Calculated properties

compound & space group & system & method & result & measured \\
\hline
Ge2SiN4 & Imma & Bi substituting for Ge (6-fold site), 1 in 8 & DFT-PBEsol & unit-cell parameter a 5.772 Å; unit cell dimension b 5.844 Å; length of lattice vector c 8.203 Å; average of the 6 shortest interatomic distances from the doping site 2.208 Å; volumetric strain based on volume per atom 5.507 % & - \\
O2 Ti1 & - & (100)-oriented slab, with a thickness of about 14 Å & DFT-PBE & conduction band minimum below the vacuum level 5.34 eV & - \\
monoclinic Bi1 Sb3 Se2 Te4 & Pm, #6 & 2D slab, 2-layer-thick film & PBE+D3(BJ) & cleavage energy E$_{cl}$ 0.48 J/m^2 & - \\
monoclinic O9 Pb3 Ti1 Zr2 & Cm, #8 & - & DFT-PBE & formation energy per atom -2.44 eV/atom & - \\
tetragonal ordered AgIn$_{0.5}$Ga$_{0.5}$Te$_{2}$ & I$\bar{4}$, #82 & - & PET-OMat-S (machine-learned potential) & cell volume per atom 33.4 Å3/atom & - \\
tetragonal F1 Li1 & I4/mmm, #139 & zinc atom occupying a lithium lattice site, +0.5% biaxial strain in the (001) plane, 1/16 doping & DFT (LDA) & computed largest eigenvalue gap in the neighborhood of the Fermi level 5.320 eV; computed electronic gap between occupied and empty levels 0.000 eV & undoped F1 Li1 (Fm-3m): band gap 14.0 eV \\
monoclinic ordered Cd$_{0.5}$Zn$_{0.5}$ClBr & Cm, #8 & - & PBE+D3(BJ) & cell volume per atom 25.3 Å3/atom & - \\
Si2CO6 & C2 & neutral Si vacancy, 36-atom cell & DFT-PBEsol & net spin magnetisation per cell 4 μB; maximum local spin moment 0.573 μB & - \\